DFT results

RPBE run on Al on the Rh site at the coincidence interface between RhAl(110) and O-terminated α-quartz SiO2(0001), antisite areal density 1/1.25 nm⁻², 10:6 coincidence-site supercell, twisted by 0°, with 0.9% and -1.1% strain on SiO2 (remark: the same calculation in r2SCAN missed its lab check; an idealized interface, with no sites tried inside the SiO2; the partner has distorted; the conductor would break within itself first; the fracture surfaces are metastable; the bare oxygen-rich face may have a lower form) finished: per-antisite change in the ideal work of separation (Rice–Wang), RhAl fracture surface, negative if embrittling = 0.83 eV